First-principles data

| Compound | Space group | Functional | Result |
|---|---|---|---|
| MoRh2Cu | I4/mmm | DFT (PBEsol) | Debye temperature derived from elastic moduli 439.0 K |
| monoclinic yttrium niobate | - | DFT (PBEsol) | frequency of the lowest Γ-point optical mode (negative values denote imaginary frequencies) 134.9 cm⁻¹; κl,avg (300 K) 5.229 W/m-K; κl,avg (300 K, no isotope scattering) 5.230 W/m-K |